DFT results

Task: estimate the PBEsol result for ZrCo2Sb2 (P-3m1).
Answer: heat of formation -0.30 eV/atom

Q: What does PBEsol give for Y2STeH2 (P-3m1)?
A: The heat of formation is -1.42 eV/atom.

Q: What does r2SCAN+rVV10 give for Mo3SSe3Te2 (Cm) (remark: doubtful: it includes the strain energy of another functional's geometry)?
A: The heat of formation is -0.48 eV/atom.

Task: estimate the r2SCAN result for NaLiPb2S3 (Cm).
Answer: heat of formation -0.96 eV/atom